crystal, system, functional, remark, result
amorphous In-Ga-Zn oxide (In:Ga:Zn = 1:1:4), "O atom (neighbours Zn at 1.90 Å (which has 3 O), Zn at 2.00 Å (4 O), Zn at 2.03 Å (5 O), Zn at 2.06 Å (4 O); 2.94 Å from the defect) at an O vacancy (charge +1; the missing O was bonded to 4 Zn; nearest metals Zn at 1.8 Å, Zn at 1.9 Å, Zn at 2.0 Å, Zn at 2.3 Å and Ga at 3.5 Å)", HSE06 on r2SCAN geometries, a learned potential made the glass; this form is never the stable one in HSE06, local s spin magnetization inside the PAW sphere 0.002 electrons; α minus β p-electron population in the atom's PAW sphere 0.049 electrons
the gas-phase dissociative electron attachment e⁻ + WCl4(OH) → WCl4 + OH⁻, -, ωB97M-V//ωB97X-D3(BJ), not checked against measurements, thermodynamic threshold (T = 0 K) 1.75 eV
Ni substituting for one Pt atom at a depth of 4.6 Å in Pt(111), -, rev-vdW-DF2, "this method missed its lab check on pure metals; magnetic, but relaxed without spin", E_f(Ni_Pt) referenced to solid Pt and FM bulk Ni -0.19 eV
a single Al adatom on Al(111) under 3% of biaxial compression, -, r2SCAN+rVV10, -, "d(ad–Al), shortest, most stable site 2.67 Å; had at the global-minimum site (zero at the clean surface's outermost atom) 2.09 Å; absolute Hirshfeld spin moment of the adatom at its most stable site 0.00 μ_B; hcp-site energy referenced to the fcc site -0.025 eV"